| crystal | space group | case | method | volume per atom [Å³ per atom] |
|---|---|---|---|---|
| HfSn4Se10 | P-3m1 | - | r²SCAN+D3(BJ) | 26 |
| SnTa2Te5Se | Cm | - | r²SCAN+rVV10 | 29 |
| Rh2Ga2Ge | P-3m1 | - | SG4 | 15 |
| Zr2PtNiSi4 | Pm | ε_biax = +1.5% in the (100) plane | PBEsol | 16 |